According to DD-PBE0 on HSE06 geometries, Fe incorporated on the Al sublattice in AlN (charge -1, spin 2, about Cs symmetry, nucleus: Al with 4 N at 1.84 to 1.91 Å, 3.11 Å from the atom with the most spin, mean of 2 alike) has a ²⁷Al CQ of -4.48 MHz and a net unpaired spin inside the atomic Voronoi polyhedron of 0.009 electrons.
At the HSE06 hybrid DFT level, Mg incorporated on the Al sublattice paired with Zr incorporated on the Al sublattice in α-Al2O3 (R-3c, No. 167) (charge -1, spin 1/2, about C1 symmetry, nucleus: Al with 6 O at 1.84 to 2.01 Å, 3.52 Å from the atom with the most spin) shows a ²⁷Al CQ of -5.90 MHz, an electric field gradient asymmetry parameter of 0.35, a net unpaired spin inside the atomic Voronoi polyhedron of 0.005 electrons, a s contribution to the site's PAW-sphere spin magnetisation of 0.002 electrons, a local p-channel spin population (PAW-sphere projection) of 0.002 electrons and an integrated d spin density inside the atomic PAW sphere of 0.001 electrons.